Computed values

Within r2SCAN, AuGa in No. 140 is found to have an unscreened Drude plasma energy of 3.74 eV, an unscreened plasma energy (minimum over polarisation directions) of 3.17 eV, a lowest bulk plasmon energy of 11.37 eV, a solar absorptivity of the opaque material of 44 %, a T_lum (film thickness 10 nm) of 15 % and an energy width ΔE of the hyperbolic window of 0.00 eV.
Within r2SCAN, BaPt₂CuGa₄ in No. 166 is found to have an unscreened Drude plasma energy of 5.41 eV, an unscreened plasma energy (minimum over polarisation directions) of 2.91 eV, a lowest bulk plasmon energy of 12.51 eV, a −ε1/ε2 at 633 nm of 0.48, a solar absorptivity of the opaque material of 38 % and a T_lum (film thickness 10 nm) of 37 %.
Within r2SCAN, LaAg₂Sn in No. 194 is found to have an unscreened Drude plasma energy of 3.67 eV, an unscreened plasma energy (minimum over polarisation directions) of 3.10 eV, a lowest bulk plasmon energy of 11.20 eV, a solar absorptivity of the opaque material of 48 %, a T_lum (film thickness 10 nm) of 26 % and an energy width ΔE of the hyperbolic window of 0.00 eV.
Ag₂Au₃Al in No. 65 was studied in r2SCAN, where its unscreened Drude plasma energy equals 7.33 eV, its unscreened plasma energy (minimum over polarisation directions) equals 7.09 eV, its −ε1/ε2 at 633 nm equals 1.8, its solar absorptivity of the opaque material equals 19 %, its T_lum (film thickness 10 nm) equals 35 % and its energy width ΔE of the hyperbolic window equals 0.00 eV.
Within r2SCAN, Mg₂Ni₃Ge₂ in No. 51 is found to have an unscreened Drude plasma energy of 3.43 eV, an unscreened plasma energy (minimum over polarisation directions) of 2.39 eV, a lowest bulk plasmon energy of 16.48 eV, a −ε1/ε2 at 633 nm of 0.32, a solar absorptivity of the opaque material of 42 % and a T_lum (film thickness 10 nm) of 30 %.
Within r2SCAN, RuPd₃In₄ in No. 123 is found to have an unscreened Drude plasma energy of 5.59 eV, an unscreened plasma energy (minimum over polarisation directions) of 4.58 eV, a lowest bulk plasmon energy of 11.73 eV, a −ε1/ε2 at 633 nm of 0.56, a solar absorptivity of the opaque material of 39 % and a T_lum (film thickness 10 nm) of 41 %.
YMgIr in No. 189 was studied in r2SCAN, where its unscreened Drude plasma energy equals 3.17 eV, its unscreened plasma energy (minimum over polarisation directions) equals 3.10 eV, its lowest bulk plasmon energy equals 13.23 eV, its −ε1/ε2 at 633 nm equals 0.08, its solar absorptivity of the opaque material equals 40 % and its T_lum (film thickness 10 nm) equals 21 %.
Within r2SCAN+rVV10, Y2BiSb in I41/amd is found to have an unscreened Drude plasma energy of 2.21 eV, a lowest bulk plasmon energy of 14.89 eV, a solar absorptivity of the opaque material of 59 %, a T_lum (film thickness 10 nm) of 34 %, an energy width ΔE of the hyperbolic window of 0.00 eV and a mean ε2 over 800–2500 nm (interband only, no Drude term) of 8.5.
La₄Ni₂In₅ in No. 10 was studied in r2SCAN, where its unscreened Drude plasma energy equals 3.38 eV, its unscreened plasma energy (minimum over polarisation directions) equals 2.79 eV, its lowest bulk plasmon energy equals 11.65 eV, its −ε1/ε2 at 633 nm equals 0.29, its solar absorptivity of the opaque material equals 39 % and its T_lum (film thickness 10 nm) equals 28 %.
Within r2SCAN, Cu3Au2Al in Cmmm is found to have an unscreened Drude plasma energy of 7.09 eV, an unscreened plasma energy (minimum over polarisation directions) of 6.78 eV, a −ε1/ε2 at 633 nm of 2.4, a solar absorptivity of the opaque material of 23 %, a T_lum (film thickness 10 nm) of 45 % and an energy width ΔE of the hyperbolic window of 0.00 eV.
Within r2SCAN, BaPd₂Si in No. 194 is found to have an unscreened Drude plasma energy of 5.75 eV, an unscreened plasma energy (minimum over polarisation directions) of 1.24 eV, a lowest bulk plasmon energy of 10.78 eV, a −ε1/ε2 at 633 nm of 0.35, a solar absorptivity of the opaque material of 39 % and a T_lum (film thickness 10 nm) of 44 %.
Within r2SCAN+rVV10, Ni2PtTe6 in C2/m is found to have an unscreened Drude plasma energy of 4.11 eV, an unscreened plasma energy (minimum over polarisation directions) of 3.99 eV, a lowest bulk plasmon energy of 18.54 eV, a −ε1/ε2 at 633 nm of 0.44, a solar absorptivity of the opaque material of 35 % and a T_lum (film thickness 10 nm) of 22 %.
Y4CNSe2 in P2/m was studied in r2SCAN, where its unscreened Drude plasma energy equals 3.60 eV, its unscreened plasma energy (minimum over polarisation directions) equals 2.93 eV, its lowest bulk plasmon energy equals 1.30 eV, its optical transparency window width ΔE above the plasmon equals 0.34 eV, its solar absorptivity of the opaque material equals 65 % and its T_lum (film thickness 10 nm) equals 56 %.
CaZnAl₂ in No. 63 was studied in r2SCAN, where its unscreened Drude plasma energy equals 4.01 eV, its unscreened plasma energy (minimum over polarisation directions) equals 2.72 eV, its lowest bulk plasmon energy equals 13.22 eV, its −ε1/ε2 at 633 nm equals 0.08, its solar absorptivity of the opaque material equals 38 % and its T_lum (film thickness 10 nm) equals 17 %.
TaMoRhPt in No. 47 was studied in r2SCAN, where its unscreened Drude plasma energy equals 6.22 eV, its unscreened plasma energy (minimum over polarisation directions) equals 5.98 eV, its lowest bulk plasmon energy equals 13.71 eV, its solar absorptivity of the opaque material equals 37 %, its T_lum (film thickness 10 nm) equals 11 % and its energy width ΔE of the hyperbolic window equals 0.00 eV.
Within r2SCAN, In₂Ga₄Sn in No. 65 is found to have an unscreened Drude plasma energy of 8.74 eV, an unscreened plasma energy (minimum over polarisation directions) of 7.50 eV, a lowest bulk plasmon energy of 12.59 eV, a −ε1/ε2 at 633 nm of 2.3, a solar absorptivity of the opaque material of 10 % and a T_lum (film thickness 10 nm) of 10 %.